compound, space group, case, theory, remark, magnetization M [Bohr magnetons per atom]
WV3Se8, Cm, "sheet, 1 layer", r²SCAN+rVV10, -, 0.24
ordered Hf₀.₅Zr₀.₅RuCo₄, #115, -, GGA-PBEsol, -, 1.05
Ru₂ScKO₆, #44, "(100) surface, 8.4 Å film", HSE06, -, 0.40
CrPdP, P-62m, -, HISS, -, 1.07
MoCoNi2, I4/mmm, "(100) surface, 5.2 Å film", GGA-PBEsol, -, 0.24
Ni₂Cu₃Co₃, #10, -, rev-vdW-DF2, -, 0.71
MnGa2S4, R3m, "sheet, 1 layer", LDA, -, 0.57
NiPtCe₂Mg₄, #6, -, PBEsol+SOC, -, 0.12
AlCu₃Ni, #160, -, GGA-PBEsol, -, 0.02
CrMn3Te8, R-3m, -, rVV10, -, 0.96
CuAl2-type FeGe₂, -, "(100) surface, 11.6 Å film", GGA-PBEsol, -, 0.34
UNa₂I₆, #148, "2D form, 2 layers", LDA+U, -, 0.22
AuMn₂C, #166, -, GGA-PBEsol, -, 1.16
GaZnFe₄, #12, "(110) surface, 3.5 Å film", GGA-PBEsol, -, 1.74
GdRbO₂, #166, "(11-20) surface, 7.0 Å film", HSE06, -, 1.75
Ni₂PdCo, #156, "(11-20) surface, 6.4 Å film", HSE06, "doubtful: the run may have ended in a false, metastable or unconverged electronic or spin state", 1.10
NiPd₄Fe₄, #139, "(001) surface, 5.4 Å film", r²SCAN, -, 1.63
Cr₃TiTe₈, #166, "2D form, 2 layers", r²SCAN+rVV10, -, 0.67
Al₃MnY₃Ge₂, #189, -, GGA-PBEsol, -, 0.18
RbTiSe2, -, "(001) film, about 8 Å thick (on the ordered crystal's own axes), with S for the outermost Se", r²SCAN, -, 0.25
FeZr₃, #63, "(100) surface, 4.9 Å film", r²SCAN+rVV10, -, 0.21
V₃S₄, #12, "(110) surface, 9.2 Å film", GGA-PBEsol, not the ground state, 0.32
MnScGe, #129, "(001) surface, 20.2 Å film", LDA, -, 0.72
SnCoMn₂, #216, "(110) surface, 6.3 Å film", LDA, -, 1.76
FeNb, #221, -, BLYP, -, 0.51
NiPdCo₃, #63, -, HSE06, -, 1.39
GaMoO₄, #109, "(110) surface, 9.2 Å film", r²SCAN, -, 0.17
GaMn₂W, #123, "(110) surface, 8.4 Å film", r²SCAN, -, 1.33
Pd₂CoFe, #139, "(100) surface, 7.5 Å film", HSE06, "doubtful: the cells may be in different spin or electronic states, so their differences needn't come from the stated change", 1.54
Fe4Co8InGa3, Pm-3m, -, LDA, -, 1.24
Fe2NiB, Pnma, "(100) surface, 7.9 Å film", TASK, -, 1.44
Mn₂Pt₅NiLa₄Si₈, #42, -, r²SCAN, -, 0.35